DFT results

compound  symmetry  theory  result
Sn2VTi3N2  #156  DFT-PBEsol  electrical resistivity anisotropy ratio (max/min) 2.77; phonon contribution to the resistivity at room temperature along the best-conducting axis 16.63 uOhm cm; square-wire resistivity ρ (w = 8 nm, T = 300 K) 24.4 uOhm cm
Zr3CdN  Pm-3m  DFT-PBEsol  electrical resistivity anisotropy ratio (max/min) 1.00; phonon contribution to the resistivity at room temperature along the best-conducting axis 44.98 uOhm cm; square-wire resistivity ρ (w = 8 nm, T = 300 K) 61.8 uOhm cm; electron mean free time in the Drude model at room temperature 9.8 fs; plasma frequency (PBEsol) 3.33 eV; ρph(77 K) from Ziman's resistivity formula 7.18 uOhm cm
AuZn5  P-62m  DFT-PBEsol  electrical resistivity anisotropy ratio (max/min) 1.86; phonon contribution to the resistivity at room temperature along the best-conducting axis 4.43 uOhm cm; square-wire resistivity ρ (w = 8 nm, T = 300 K) 16.2 uOhm cm; electron mean free time in the Drude model at room temperature 16.6 fs; plasma frequency (PBEsol) 6.78 eV; ρph(77 K) from Ziman's resistivity formula 1.21 uOhm cm
BiBa2Sb2  #71  DFT-PBEsol  electrical resistivity anisotropy ratio (max/min) 10.39; phonon contribution to the resistivity at room temperature along the best-conducting axis 63.90 uOhm cm; square-wire resistivity ρ (w = 8 nm, T = 300 K) 70.3 uOhm cm; electron mean free time in the Drude model at room temperature 3.0 fs; plasma frequency (PBEsol) 3.60 eV; ρph(77 K) from Ziman's resistivity formula 29.47 uOhm cm
HfZrC2  P4/mmm  DFT-PBEsol  electrical resistivity anisotropy ratio (max/min) 1.02; phonon contribution to the resistivity at room temperature along the best-conducting axis 15.37 uOhm cm; square-wire resistivity ρ (w = 8 nm, T = 300 K) 42.3 uOhm cm
OsWV2  #225  DFT-PBEsol  electrical resistivity anisotropy ratio (max/min) 1.00; phonon contribution to the resistivity at room temperature along the best-conducting axis 15.28 uOhm cm; square-wire resistivity ρ (w = 8 nm, T = 300 K) 30.1 uOhm cm
ThAl3  P63/mmc  DFT-PBEsol  electrical resistivity anisotropy ratio (max/min) 1.41; phonon contribution to the resistivity at room temperature along the best-conducting axis 13.46 uOhm cm; square-wire resistivity ρ (w = 8 nm, T = 300 K) 25.5 uOhm cm; electron mean free time in the Drude model at room temperature 14.6 fs; plasma frequency (PBEsol) 4.48 eV; ρph(77 K) from Ziman's resistivity formula 2.31 uOhm cm
actinium dihydride (AcH2)  #225  DFT-PBEsol  electrical resistivity anisotropy ratio (max/min) 1.00; phonon contribution to the resistivity at room temperature along the best-conducting axis 15.35 uOhm cm; square-wire resistivity ρ (w = 8 nm, T = 300 K) 33.7 uOhm cm; electron mean free time in the Drude model at room temperature 19.4 fs; plasma frequency (PBEsol) 4.05 eV; ρph(77 K) from Ziman's resistivity formula 2.99 uOhm cm
NbTa2TiB4  #25  DFT-PBEsol  electrical resistivity anisotropy ratio (max/min) 2.08; phonon contribution to the resistivity at room temperature along the best-conducting axis 8.44 uOhm cm; square-wire resistivity ρ (w = 8 nm, T = 300 K) 23.5 uOhm cm; electron mean free time in the Drude model at room temperature 25.9 fs; plasma frequency (PBEsol) 3.91 eV; ρph(77 K) from Ziman's resistivity formula 0.92 uOhm cm
AgHf  #129  DFT-PBEsol  electrical resistivity anisotropy ratio (max/min) 1.36; phonon contribution to the resistivity at room temperature along the best-conducting axis 13.27 uOhm cm; square-wire resistivity ρ (w = 8 nm, T = 300 K) 27.1 uOhm cm; electron mean free time in the Drude model at room temperature 16.2 fs; plasma frequency (PBEsol) 4.55 eV; ρph(77 K) from Ziman's resistivity formula 2.78 uOhm cm
Ga4Na  #139  DFT-PBEsol  electrical resistivity anisotropy ratio (max/min) 4.12; phonon contribution to the resistivity at room temperature along the best-conducting axis 10.24 uOhm cm; square-wire resistivity ρ (w = 8 nm, T = 300 K) 25.4 uOhm cm; electron mean free time in the Drude model at room temperature 11.4 fs; plasma frequency (PBEsol) 5.60 eV; ρph(77 K) from Ziman's resistivity formula 2.62 uOhm cm
BiHf2P  #194  DFT-PBEsol  electrical resistivity anisotropy ratio (max/min) 1.01; phonon contribution to the resistivity at room temperature along the best-conducting axis 27.92 uOhm cm; square-wire resistivity ρ (w = 8 nm, T = 300 K) 75.1 uOhm cm
Ba2NaO  #67  DFT-PBEsol  electrical resistivity anisotropy ratio (max/min) 1.62; phonon contribution to the resistivity at room temperature along the best-conducting axis 24.17 uOhm cm; square-wire resistivity ρ (w = 8 nm, T = 300 K) 45.9 uOhm cm
Ga2PdLu  #63  DFT-PBEsol  electrical resistivity anisotropy ratio (max/min) 1.15; phonon contribution to the resistivity at room temperature along the best-conducting axis 19.38 uOhm cm; square-wire resistivity ρ (w = 8 nm, T = 300 K) 34.3 uOhm cm; electron mean free time in the Drude model at room temperature 11.2 fs; plasma frequency (PBEsol) 4.55 eV; ρph(77 K) from Ziman's resistivity formula 3.97 uOhm cm
Pt3Cd  Pm-3m  DFT-PBEsol  electrical resistivity anisotropy ratio (max/min) 1.00; phonon contribution to the resistivity at room temperature along the best-conducting axis 11.13 uOhm cm; square-wire resistivity ρ (w = 8 nm, T = 300 K) 19.3 uOhm cm; electron mean free time in the Drude model at room temperature 10.9 fs; plasma frequency (PBEsol) 6.34 eV; ρph(77 K) from Ziman's resistivity formula 2.22 uOhm cm
FeB-type PtY  #62  DFT-PBEsol  electrical resistivity anisotropy ratio (max/min) 1.88; phonon contribution to the resistivity at room temperature along the best-conducting axis 16.71 uOhm cm; square-wire resistivity ρ (w = 8 nm, T = 300 K) 31.9 uOhm cm; electron mean free time in the Drude model at room temperature 15.8 fs; plasma frequency (PBEsol) 3.85 eV; ρph(77 K) from Ziman's resistivity formula 4.01 uOhm cm
SrN2  I4/mmm  DFT-PBEsol  electrical resistivity anisotropy ratio (max/min) 2.01; phonon contribution to the resistivity at room temperature along the best-conducting axis 8.62 uOhm cm; square-wire resistivity ρ (w = 8 nm, T = 300 K) 13.5 uOhm cm; electron mean free time in the Drude model at room temperature 13.7 fs; plasma frequency (PBEsol) 5.25 eV; ρph(77 K) from Ziman's resistivity formula 1.44 uOhm cm
δ-SnAu  #194  DFT-PBEsol  electrical resistivity anisotropy ratio (max/min) 1.40; phonon contribution to the resistivity at room temperature along the best-conducting axis 9.91 uOhm cm; square-wire resistivity ρ (w = 8 nm, T = 300 K) 23.9 uOhm cm; electron mean free time in the Drude model at room temperature 8.3 fs; plasma frequency (PBEsol) 7.35 eV; ρph(77 K) from Ziman's resistivity formula 2.48 uOhm cm
Hg2Ti4ON  #164  DFT-PBEsol  electrical resistivity anisotropy ratio (max/min) 2.05; phonon contribution to the resistivity at room temperature along the best-conducting axis 19.82 uOhm cm; square-wire resistivity ρ (w = 8 nm, T = 300 K) 36.5 uOhm cm
Ru2ThSi2  #139  DFT-PBEsol  electrical resistivity anisotropy ratio (max/min) 2.74; phonon contribution to the resistivity at room temperature along the best-conducting axis 10.82 uOhm cm; square-wire resistivity ρ (w = 8 nm, T = 300 K) 19.5 uOhm cm; electron mean free time in the Drude model at room temperature 13.3 fs; plasma frequency (PBEsol) 4.43 eV; ρph(77 K) from Ziman's resistivity formula 2.92 uOhm cm
ZnHf4P  #97  DFT-PBEsol  electrical resistivity anisotropy ratio (max/min) 1.70; phonon contribution to the resistivity at room temperature along the best-conducting axis 38.40 uOhm cm; square-wire resistivity ρ (w = 8 nm, T = 300 K) 47.6 uOhm cm; electron mean free time in the Drude model at room temperature 8.4 fs; plasma frequency (PBEsol) 3.31 eV; ρph(77 K) from Ziman's resistivity formula 9.37 uOhm cm
Bi2Ti2CsH  #123  DFT-PBEsol  electrical resistivity anisotropy ratio (max/min) 17.01; phonon contribution to the resistivity at room temperature along the best-conducting axis 16.84 uOhm cm; square-wire resistivity ρ (w = 8 nm, T = 300 K) 29.2 uOhm cm; electron mean free time in the Drude model at room temperature 15.6 fs; plasma frequency (PBEsol) 3.57 eV; ρph(77 K) from Ziman's resistivity formula 4.14 uOhm cm
Mg2Rh  I4/mmm  DFT-PBEsol  electrical resistivity anisotropy ratio (max/min) 1.34; phonon contribution to the resistivity at room temperature along the best-conducting axis 5.33 uOhm cm; square-wire resistivity ρ (w = 8 nm, T = 300 K) 18.2 uOhm cm; electron mean free time in the Drude model at room temperature 25.9 fs; plasma frequency (PBEsol) 5.43 eV; ρph(77 K) from Ziman's resistivity formula 1.01 uOhm cm
tetragonal germanium arsenide  -  DFT-PBEsol  electrical resistivity anisotropy ratio (max/min) 7.16; phonon contribution to the resistivity at room temperature along the best-conducting axis 6.20 uOhm cm; square-wire resistivity ρ (w = 8 nm, T = 300 K) 17.0 uOhm cm; electron mean free time in the Drude model at room temperature 8.7 fs; plasma frequency (PBEsol) 8.05 eV; ρph(77 K) from Ziman's resistivity formula 1.40 uOhm cm
ThSi2-type barium digermanide  -  DFT-PBEsol  electrical resistivity anisotropy ratio (max/min) 1.77; phonon contribution to the resistivity at room temperature along the best-conducting axis 92.19 uOhm cm; square-wire resistivity ρ (w = 8 nm, T = 300 K) 115.0 uOhm cm; electron mean free time in the Drude model at room temperature 5.9 fs; plasma frequency (PBEsol) 2.78 eV; ρph(77 K) from Ziman's resistivity formula 22.46 uOhm cm
AlLu2Si2  #71  DFT-PBEsol  electrical resistivity anisotropy ratio (max/min) 2.74; phonon contribution to the resistivity at room temperature along the best-conducting axis 13.57 uOhm cm; square-wire resistivity ρ (w = 8 nm, T = 300 K) 21.6 uOhm cm; electron mean free time in the Drude model at room temperature 12.0 fs; plasma frequency (PBEsol) 4.42 eV; ρph(77 K) from Ziman's resistivity formula 2.66 uOhm cm
AlGaCuIr  #67  DFT-PBEsol  electrical resistivity anisotropy ratio (max/min) 1.50; phonon contribution to the resistivity at room temperature along the best-conducting axis 18.40 uOhm cm; square-wire resistivity ρ (w = 8 nm, T = 300 K) 61.3 uOhm cm; electron mean free time in the Drude model at room temperature 44.2 fs; plasma frequency (PBEsol) 2.31 eV; ρph(77 K) from Ziman's resistivity formula 3.18 uOhm cm
LuCo2B2  I4/mmm  DFT-PBEsol  electrical resistivity anisotropy ratio (max/min) 1.45; phonon contribution to the resistivity at room temperature along the best-conducting axis 9.77 uOhm cm; square-wire resistivity ρ (w = 8 nm, T = 300 K) 19.5 uOhm cm
CdBa2  #139  DFT-PBEsol  electrical resistivity anisotropy ratio (max/min) 1.50; phonon contribution to the resistivity at room temperature along the best-conducting axis 36.38 uOhm cm; square-wire resistivity ρ (w = 8 nm, T = 300 K) 50.7 uOhm cm
Au2Th  #191  DFT-PBEsol  electrical resistivity anisotropy ratio (max/min) 1.28; phonon contribution to the resistivity at room temperature along the best-conducting axis 15.81 uOhm cm; square-wire resistivity ρ (w = 8 nm, T = 300 K) 25.7 uOhm cm; electron mean free time in the Drude model at room temperature 12.2 fs; plasma frequency (PBEsol) 4.67 eV; ρph(77 K) from Ziman's resistivity formula 4.06 uOhm cm
MgSc3O  #221  DFT-PBEsol  electrical resistivity anisotropy ratio (max/min) 1.00; phonon contribution to the resistivity at room temperature along the best-conducting axis 24.36 uOhm cm; square-wire resistivity ρ (w = 8 nm, T = 300 K) 49.7 uOhm cm
GaCu2Sr  #166  DFT-PBEsol  electrical resistivity anisotropy ratio (max/min) 6.63; phonon contribution to the resistivity at room temperature along the best-conducting axis 9.80 uOhm cm; square-wire resistivity ρ (w = 8 nm, T = 300 K) 16.5 uOhm cm; electron mean free time in the Drude model at room temperature 10.6 fs; plasma frequency (PBEsol) 5.82 eV; ρph(77 K) from Ziman's resistivity formula 2.80 uOhm cm